Within DFT-PBEsol, Co-site Ru in tetragonal Sc4CoAl3 [P4/mmm] (sublattice concentration 1/4) is found to have an energy of substitution of -0.63 eV.

Sb-site Se (13-fold site) in rhombohedral Ti2Fe3Sb2 [R3m] (sublattice concentration 1/8) was studied in r2SCAN+rVV10, where its energy of substitution equals 0.98 eV.

Within PET-OMat-S (machine-learned potential), Sb substituting for S (site 3 of 4) in MgMo3S4 [P-1] (1 in 16) is found to have an energy of substitution of 1.91 eV.

Within DFT (r2SCAN), Ni-site Pd in tetragonal Ti2NiAu [P4mm] (sublattice concentration 1/8) is found to have an energy of substitution of -0.51 eV.